[transition-state theory on r2SCAN+rVV10] amorphous SiO2 with 4.1 OH per 100 Å² of surface, reaction O-H* + Ru(EtCp)2 → O-Ru(EtCp)* + EtCpH (Ru(EtCp)2 = bis(ethylcyclopentadienyl)ruthenium) at a full inhibitor layer of phenylphosphonic acid (bound by PhPO3H2 + OH* → PC6H6O3* + H2O; 3.4 per nm²), less one molecule per cell,, 1.45 nm² surface unit cell, gas-phase pressure of 10 Pa (remark: not checked against measurements; from a constrained structure, not a true saddle; one patch of a glass that a learned potential made; the slab has a lower form; with estimated vibrations): Arrhenius parameter Ea for the rate constant from the adsorbed state at 250 °C = 2.37 eV, log10 A (s⁻¹), reaction from the adsorbed state, 250 °C = 11.1, log10 of the rate constant from the adsorbed state in s⁻¹ at 250 °C = -11.7, decadic logarithm of the reaction probability per incident molecule at 250 °C = -24.0
[transition-state theory on ωB97M-V//r2SCAN+rVV10] Mo native oxide, modeled as a-MoO3 with 4.1 OH/nm², reaction C2H5O* + H2O → EtOH + OH* at a full inhibitor layer of ethanol (bound by EtOH + OH* → C2H5O* + H2O; 3.4 per nm²), 1.46 nm² surface unit cell, gas-phase pressure of 10 Pa (remark: r2SCAN+rVV10 missed its lab check on layers' densities and losses; one patch of a glass that a learned potential made): Arrhenius parameter Ea for the rate constant from the adsorbed state at 250 °C = 0.72 eV, log10 of the rate constant from the adsorbed state in s⁻¹ at 250 °C = 5.2, decadic logarithm of the reaction probability per incident molecule at 250 °C = -8.4
[transition-state theory on rev-vdW-DF2//r2SCAN+rVV10] bare W(110), reaction SiH3(NiPr2) → SiH2(NiPr2)* + H* (SiH3(NiPr2) = (diisopropylamino)silane) at a full inhibitor layer of butanethiol (bound by BuSH → C4H9S* + ½ H2; 6.1 per nm²), less one molecule per cell,, 1.48 nm² cell, gas at 10 Pa (remark: not checked against measurements; from a constrained structure, not a true saddle; the reference layer relaxed to a lower form; the top may be a constrained point on the way into the layer; with estimated vibrations): Arrhenius parameter Ea for the rate constant from the adsorbed state at 250 °C = 1.32 eV, log10 of the rate constant from the adsorbed state in s⁻¹ at 250 °C = -0.6, base-10 logarithm of the reverse rate coefficient in s⁻¹ at 250 °C = 6.5, decadic logarithm of the reaction probability per incident molecule at 250 °C = -14.9
[transition-state theory on rev-vdW-DF2//r2SCAN+rVV10] clean cobalt (0001) surface, reaction [C4H10O3P]* + HfCl4 → Cl* + [C4H10O3P]HfCl3* at a full inhibitor layer of butylphosphonic acid (bound by BuPO3H2 → PC4H10O3* + ½ H2; 5.4 per nm²), less one molecule per cell,, 1.47 nm² surface unit cell, gas-phase pressure of 10 Pa (remark: not checked against measurements; from a constrained structure, not a true saddle; the top may be a constrained point on the way into the layer; with estimated vibrations): Arrhenius parameter Ea for the rate constant from the adsorbed state at 250 °C = 0.86 eV, log10 of the rate constant from the adsorbed state in s⁻¹ at 250 °C = 3.8, base-10 logarithm of the reverse rate coefficient in s⁻¹ at 250 °C = -0.4, log10 of the site-normalised forward rate (s⁻¹) at 250 °C, reverse step neglected = -5.0
[transition-state theory on rev-vdW-DF2//r2SCAN+rVV10] amorphous HfO2 with 6.7 OH per 100 Å² of surface, reaction O-H* + Hf(NMe2)4 → O-Hf(NMe2)3* + HNMe2 (Hf(NMe2)4 = tetrakis(dimethylamido)hafnium) at a full inhibitor layer of CF3C2H4SH (bound by CF3C2H4SH + OH* → C3H4SF3* + H2O; 3.3 per nm²), 1.19 nm² surface unit cell, gas-phase pressure of 10 Pa (remark: not checked against measurements; an unconfirmed saddle; one patch of a glass that a learned potential made; with estimated vibrations): Arrhenius parameter Ea for the rate constant from the adsorbed state at 250 °C = 0.88 eV, log10 of the rate constant from the adsorbed state in s⁻¹ at 250 °C = -1.3, base-10 logarithm of the reverse rate coefficient in s⁻¹ at 250 °C = 10.7, decadic logarithm of the reaction probability per incident molecule at 250 °C = -14.8
[transition-state theory on optB88-vdW//r2SCAN+rVV10] native-oxide model for ruthenium consisting of a disordered RuO2 layer on Ru(0001) with 3.8 OH per square nanometre, reaction Ru(EtCp)2 → C14H17Ru* + H* (by C-H scission, and then H2O leaves to the gas; Ru(EtCp)2 = bis(ethylcyclopentadienyl)ruthenium) at a full inhibitor layer of pyridine (bound by pyridine → pyridine*; 1.9 per nm²), less one molecule per cell,, 1.57 nm² surface unit cell, gas-phase pressure of 10 Pa (remark: not checked against measurements; a higher saddle may lie on the way; an unconfirmed saddle; its electronic state is in doubt; one patch of a glass that a learned potential made; with estimated vibrations): Arrhenius parameter Ea for the rate constant from the adsorbed state at 250 °C = 1.49 eV, log10 of the rate constant from the adsorbed state in s⁻¹ at 250 °C = -0.8, base-10 logarithm of the reverse rate coefficient in s⁻¹ at 250 °C = 8.3, decadic logarithm of the reaction probability per incident molecule at 250 °C = -6.2
[transition-state theory on r2SCAN+rVV10] clean copper (111) surface, reaction Ru(C6H6)(chd) → C12H13Ru* + H* (by C-H scission; Ru(C6H6)(chd) = (benzene)(1,3-cyclohexadiene)ruthenium) at a full inhibitor layer of aniline (bound by aniline → C6H6N* + ½ H2; 5.4 per nm²), less one molecule per cell,, 1.48 nm² surface unit cell, gas-phase pressure of 10 Pa (remark: not checked against measurements; a higher saddle may lie on the way; an unconfirmed saddle; with estimated vibrations): Arrhenius parameter Ea for the rate constant from the adsorbed state at 250 °C = 3.65 eV, log10 A (s⁻¹), reaction from the adsorbed state, 250 °C = 13.5, log10 of the rate constant from the adsorbed state in s⁻¹ at 250 °C = -21.7, decadic logarithm of the reaction probability per incident molecule at 250 °C = -34.1
[transition-state theory on rev-vdW-DF2//r2SCAN+rVV10] amorphous InGaZnO4 with 6.9 OH per 100 Å² of surface, reaction O-H* + HfCp(NMe2)3 → O-Hf(NMe2)3* + CpH (HfCp(NMe2)3 = (cyclopentadienyl)tris(dimethylamido)hafnium), 1.16 nm² surface unit cell, gas-phase pressure of 10 Pa (remark: this method missed its lab check on sticking probabilities; a higher saddle may lie on the way; crowded by its periodic images; one patch of a glass that a learned potential made; the slab has a lower form): Arrhenius parameter Ea for the rate constant from the adsorbed state at 250 °C = 0.72 eV, log10 of the rate constant from the adsorbed state in s⁻¹ at 250 °C = 7.9, base-10 logarithm of the reverse rate coefficient in s⁻¹ at 250 °C = 8.0, decadic logarithm of the reaction probability per incident molecule at 250 °C = 0.0
[transition-state theory on optB88-vdW//r2SCAN+rVV10] bare Mo(110), reaction Ru(cymene)(chd) → C16H21Ru* + H* (by C-H scission; Ru(cymene)(chd) = (1,3-cyclohexadiene)(p-cymene)ruthenium), 1.12 nm² cell, gas at 10 Pa (remark: r2SCAN+rVV10 missed its lab check on sticking probabilities; crowded by its periodic images; the adsorbed molecule has a nearly broken bond): Arrhenius parameter Ea for the rate constant from the adsorbed state at 250 °C = 1.73 eV, log10 of the rate constant from the adsorbed state in s⁻¹ at 250 °C = -3.9
[transition-state theory on rev-vdW-DF2//r2SCAN+rVV10] clean ruthenium (0001) surface, reaction Ta(NtBu)(NMe2)3 → C10H26N4Ta* + H* (by C-H scission; Ta(NtBu)(NMe2)3 = (tert-butylimido)tris(dimethylamido)tantalum) at a full inhibitor layer of butanethiol (bound by BuSH → C4H9S* + ½ H2; 5.7 per nm²), 1.57 nm² surface unit cell, gas-phase pressure of 10 Pa (remark: not checked against measurements; a surface atom is drawn up, over an unknown barrier; from a constrained structure, not a true saddle; with estimated vibrations): Arrhenius parameter Ea for the rate constant from the adsorbed state at 250 °C = 5.44 eV, log10 of the rate constant from the adsorbed state in s⁻¹ at 250 °C = -43.6, decadic logarithm of the reaction probability per incident molecule at 250 °C = -58.2
[transition-state theory on rev-vdW-DF2//r2SCAN+rVV10] clean (100) surface of TiN, reaction [CH3O]* + Mo(CO)6 → [CH3O]Mo(CO)5* + CO at a full inhibitor layer of trimethoxy(propyl)silane (bound by Si(nPr)(OMe)3 → SiC5H13O2* + CH3O*; 1.7 per nm²), 1.78 nm² surface unit cell, gas-phase pressure of 10 Pa (remark: not checked against measurements; an unconfirmed saddle; with estimated vibrations): Arrhenius parameter Ea for the rate constant from the adsorbed state at 250 °C = 1.25 eV, log10 of the rate constant from the adsorbed state in s⁻¹ at 250 °C = 1.0, base-10 logarithm of the reverse rate coefficient in s⁻¹ at 250 °C = 9.2, decadic logarithm of the reaction probability per incident molecule at 250 °C = -13.9
[transition-state theory on ωB97M-V//r2SCAN+rVV10] a-Ta2O5 at 4.7 OH nm⁻² with surface-bound O-MoO2(acac)* from the MoO2(acac)2 + O-H* ligand-exchange step with Hacac elimination, reaction MoO2(acac)* + H2 → MoHO2* + Hacac, 1.27 nm² surface unit cell, gas-phase pressure of 10 Pa (remark: not checked against measurements; one patch of a glass that a learned potential made; the precursor's own reaction is doubtful; the reference surface relaxed to a lower form; the slab has a lower form): Arrhenius parameter Ea for the rate constant from the adsorbed state at 250 °C = 1.53 eV, log10 of the rate constant from the adsorbed state in s⁻¹ at 250 °C = -3.6, base-10 logarithm of the reverse rate coefficient in s⁻¹ at 250 °C = -0.2, EA (Arrhenius) for volatile product desorption at 250 °C = 1.58 eV, log10 of the rate coefficient for desorption of the gaseous product in s⁻¹ at 250 °C = 4.0, decadic logarithm of the reaction probability per incident molecule at 250 °C = -16.4
[transition-state theory on ωB97M-V//r2SCAN+rVV10] amorphous Si2N2O with 1.7 NH2, 3.4 OH and 3.4 NH per nm², reaction N-H* + Hf(NMe2)4 → N-Hf(NMe2)3* + HNMe2 (Hf(NMe2)4 = tetrakis(dimethylamido)hafnium) at a full inhibitor layer of (dimethylamino)trimethylsilane (bound by SiMe3(NMe2) + H* → SiC3H9* + C2H7N; 2.5 per nm²), 1.18 nm² cell, gas at 10 Pa (remark: not checked against measurements; its edge-sharing tetrahedra may be unusually reactive; one patch of a glass that a learned potential made; the slab has a lower form; with estimated vibrations): Arrhenius parameter Ea for the rate constant from the adsorbed state at 250 °C = 2.12 eV, log10 of the rate constant from the adsorbed state in s⁻¹ at 250 °C = -14.4, base-10 logarithm of the reverse rate coefficient in s⁻¹ at 250 °C = 6.8, decadic logarithm of the reaction probability per incident molecule at 250 °C = -26.4
[transition-state theory on r2SCAN+rVV10] clean platinum (111) surface, reaction MoCl5 → MoCl4* + Cl* at a full inhibitor layer of pyridine (bound by pyridine → C5H4N* + ½ H2; 4.2 per nm²), 1.67 nm² surface unit cell, gas-phase pressure of 10 Pa (remark: not checked against measurements; each molecule is taken to wait as the bound ion; the adsorbed precursor is ionized, so this holds only at about one per cell; with estimated vibrations): Arrhenius parameter Ea for the rate constant from the adsorbed state at 400 °C = 1.00 eV, log10 A (s⁻¹), reaction from the adsorbed state, 400 °C = 11.9, log10 of the rate constant from the adsorbed state in s⁻¹ at 400 °C = 4.4, log10 of the site-normalised forward rate (s⁻¹) at 400 °C, reverse step neglected = 3.9
[transition-state theory on r2SCAN+rVV10] bare TiSi2 (C54) (001), reaction Hf(NMe2)4 → C8H23HfN4* + H* (by C-H scission; Hf(NMe2)4 = tetrakis(dimethylamido)hafnium) at a full inhibitor layer of trimethoxy(propyl)silane (bound by Si(nPr)(OMe)3 → SiC5H13O2* + CH3O*; 1.3 per nm²), 1.57 nm² surface unit cell, gas-phase pressure of 10 Pa (remark: not checked against measurements; an unconfirmed saddle; the slab has a lower form; with estimated vibrations): Arrhenius parameter Ea for the rate constant from the adsorbed state at 250 °C = 0.73 eV, log10 of the rate constant from the adsorbed state in s⁻¹ at 250 °C = 1.0, base-10 logarithm of the reverse rate coefficient in s⁻¹ at 250 °C = 12.6, decadic logarithm of the reaction probability per incident molecule at 250 °C = -11.7
[transition-state theory on rev-vdW-DF2//r2SCAN+rVV10] H-capped germanium (100)-(2×1) surface, one H on each atom of the dimers, reaction Ge-H* + AsH3 → Ge-AsH2* + H2, 1.28 nm² surface unit cell, gas-phase pressure of 10 Pa (remark: this method missed its lab check on sticking probabilities; a lower path may exist): Arrhenius parameter Ea for the rate constant from the adsorbed state at 250 °C = 1.55 eV, log10 of the rate constant from the adsorbed state in s⁻¹ at 250 °C = -2.7, base-10 logarithm of the reverse rate coefficient in s⁻¹ at 250 °C = -8.0, decadic logarithm of the reaction probability per incident molecule at 250 °C = -16.4